Si vacancy with N in place of C beside it near the interface of SiO2 on the polar faces of 4H-SiC, d = 3.2 Å into 4H-SiC, interface 1: SiO2/Si-face 4H-SiC(0001); HISS (remark: one site in one model; one charge is only metastable; the defect moves or rebonds away from this site; includes a wider rearrangement of the stack; its rebonding leaves an atom further out short of a bond; a broken-symmetry spin state; the same calculation in HSE06 missed its lab check); transition level above valence band of 4H-SiC (+1/0): -0.33 eV